Computed values

r2SCAN meta-GGA predicts that WSi2/Si(110), with segregated Be has an interface energy of 1.60 J/m².

r2SCAN meta-GGA predicts that NbO/β-Ga2O3(100) has an interface energy of -2.04 J/m².

r2SCAN meta-GGA gives ZrGe/diamond(001) an interface energy of 2.93 J/m².

r2SCAN meta-GGA predicts that TiAl/4H-SiC(0001) has an interface energy of 0.81 J/m².

r2SCAN meta-GGA gives ScNi on c-BN(110) an interface energy of 2.72 J/m².

r2SCAN meta-GGA predicts that Mo3Ge/H-terminated diamond(111) has an interface energy of 1.31 J/m².

r2SCAN meta-GGA gives GdSi/Si(110), with segregated Zr an interface energy of 0.39 J/m².

r2SCAN meta-GGA predicts that ErGa2 on 4H-SiC(0001) has an interface energy of 1.64 J/m².